DFT results

r²SCAN+rVV10 run on TaNbSe4 [P-6m2] finished: electron effective mass = 2.30 m_e
DFT (r2SCAN) run on KEuIrH6 [F-43m] finished: electron effective mass = 0.68 m_e
r²SCAN+rVV10 run on Ba11P10 [Immm] finished: electron effective mass = 1.10 m_e
r²SCAN+rVV10 run on Tl2YBiSe4 [P2/m] finished: electron effective mass = 0.23 m_e
r²SCAN+rVV10 run on Sr5Al2As6 [Pbam] finished: electron effective mass = 0.37 m_e
r²SCAN+rVV10 run on LiSnAsF6 [P3] finished: electron effective mass = 1.30 m_e
r²SCAN+rVV10 run on Bi4SiTe7 [P-3m1] finished: electron effective mass = 0.35 m_e
DFT (r2SCAN) run on MnCr2TiSe6 [R3] finished: electron effective mass = 2.00 m_e
DFT (r2SCAN) run on NaBeN [Cmce] finished: electron effective mass = 0.37 m_e
DFT (r2SCAN) run on LiZrCoSn [F-43m] finished: electron effective mass = 2.20 m_e
r²SCAN+rVV10 run on C8H22I6N2Pb [P21/c] finished: electron effective mass = 0.47 m_e
DFT (r2SCAN) run on CuMg14AlO16 [Pmmm] finished: electron effective mass = 0.39 m_e
r²SCAN+rVV10 run on Y2PoSe2 [Immm] finished: electron effective mass = 0.49 m_e
r²SCAN+rVV10 run on Cs4AgIBr2 [P2/m] finished: electron effective mass = 0.73 m_e
DFT (r2SCAN) run on K2Cd2Si2O7 [P-31m] finished: electron effective mass = 0.42 m_e
DFT (r2SCAN) run on RaMnS3 [P63/mmc] finished: electron effective mass = 0.79 m_e
hybrid DFT (HSE06) run on paramontroseite VO2 [Pnma] finished: electron effective mass = 1.00 m_e
DFT (r2SCAN) run on K2Zn3S4 [Ibam] finished: electron effective mass = 0.29 m_e
r²SCAN+rVV10 run on PuHIBr [R3m] finished: electron effective mass = 15.00 m_e
r²SCAN+rVV10 run on TlPbI2Cl [Cmcm] finished: electron effective mass = 0.46 m_e
r²SCAN+rVV10 run on Rb3KAu2As2 [Pm] finished: electron effective mass = 0.35 m_e
DFT (r2SCAN) run on Ac2OsO6 [P21/c] finished: electron effective mass = 10.00 m_e
r²SCAN+rVV10 run on TlSrPS4 [Pnma] finished: electron effective mass = 0.42 m_e
DFT (r2SCAN) run on CrPTe [P213] finished: electron effective mass = 2.10 m_e
r²SCAN+rVV10 run on AgTe [Pnma] finished: electron effective mass = 0.23 m_e
r²SCAN+rVV10 run on RbMgMnTe3 [P21/m] finished: electron effective mass = 1.10 m_e
r²SCAN+rVV10 run on Rb2Na2ThS4 [C2/m] finished: electron effective mass = 1.10 m_e
HSE06 + spin-orbit coupling run on stannite Cu2ZnGeSe4 [I-42m] finished: electron effective mass = 0.11 m_e
r²SCAN+U run on ZnCrVO4 [Imma] finished: electron effective mass = 4.40 m_e
DFT (r2SCAN) run on Ca2Pb [Pnma] finished: electron effective mass = 0.31 m_e
r²SCAN+rVV10 run on Sn3S2Br2 [C2/m] finished: electron effective mass = 0.26 m_e
r²SCAN+rVV10 run on Ag3BiTe3 [R-3] finished: electron effective mass = 0.25 m_e